SevenNet-0 (machine-learned potential) run on Y4Bi2NbSbSe14 (C2/m) finished: average volume per atom = 28.5 Å^3/atom
PBE run on Sn2Si3Ge5 (R3m), uniaxial strain ε = -1.5% along [1-100] finished: average volume per atom = 24.8 Å^3/atom
PBE run on In3AlP3Sb (Amm2) finished: average volume per atom = 22.0 Å^3/atom
PET-OMAD-S (machine-learned potential) run on AsTe (P63/mmc), starting prototype: NiAs finished: average volume per atom = 24.7 Å^3/atom
PBE run on B4PAsSb2 (P3m1) finished: average volume per atom = 15.5 Å^3/atom
PET-OMAD-S (machine-learned potential) run on strontium hafnium oxide (P4/mbm), -3% (110) biaxial strain finished: average volume per atom = 12.9 Å^3/atom
rev-vdW-DF2 run on PbSi4C2Ge3 (R3m), -2.4% (0001) biaxial strain finished: average volume per atom = 16.9 Å^3/atom
PBE+U run on barium vanadium oxide Ba4V3O10 (Fmm2) finished: average volume per atom = 14.1 Å^3/atom
GFN1-xTB (tight binding) run on Al5P4As (Imm2), uniaxial strain ε = -2% along [100] finished: average volume per atom = 21.2 Å^3/atom
PBE run on Sn8S2Se3Te3 (Pmm2) finished: average volume per atom = 29.7 Å^3/atom
PBE run on barium hafnium titanium oxide Ba2HfTiO6 (Fm-3m) finished: average volume per atom = 13.9 Å^3/atom
r2SCAN run on Ta3CP2 (Amm2) finished: average volume per atom = 15.8 Å^3/atom